Calculated properties

Crystal & Symmetry & System & Method & Remark & Result \\
\hline
NbMoSe$_4$ & No. 51 & - & GFN1-xTB (tight binding) & - & density of states within about 0.4 eV of the Fermi energy 0.554 states/eV per atom \\
La$_2$GeBr$_2$ & No. 166 & two-dimensional crystal, 3-layer stack & rev-vdW-DF2 & - & calculated energy gap 0.4 eV \\
Ag$_2$CuAl$_2$ & No. 12 & - & PBE+D3(BJ) & doubtful: it includes the strain energy of another functional's geometry & enthalpy of formation 0.0 eV/atom \\
CsRb & No. 123 & - & PBE & - & density of states within about 0.2 eV of the Fermi energy 0.985 states/eV per atom \\